## orthorhombic TiZnMnO4 in #74, uniaxial [001] strain of +0.75%
rigid-ion Morse (force field) results
volume: 11.3 Å³ per atom